DFT results

ThFeCH [P42/mmc], element: C | r2SCAN, initial state alone | mean initial-state estimate of the C 1s binding energy: 283.47 eV | range of the initial-state estimates of C 1s over the sites: 0.00 eV
Cr$_{4}$CH$_{3}$ [Pm-3m], element: C | r2SCAN, initial state alone | mean initial-state estimate of the C 1s binding energy: 283.79 eV | range of the initial-state estimates of C 1s over the sites: 0.00 eV